First-principles data

HSE06+D3 run on rhombohedral CaGa₂Te₄ (No. 166) (remark: without spin-orbit coupling) finished: calculated band gap = 0.3 eV
PBE0 run on tetragonal hafnium titanate (No. 141) finished: calculated band gap = 6.1 eV; vs measured: HfTiO4 (orthorhombic, Pbcn): optical gap 3.42 eV (film, annealed, indirect allowed transition, XPS Hf:Ti 0.38:0.62, optical absorption)
r2SCAN run on HfZnGa2 (P4/mmm) finished: calculated band gap = 0.0 eV
DD-r2SCANH with spin-orbit coupling run on monoclinic GaPSe₂S₂ (No. 5) finished: calculated band gap = 3.0 eV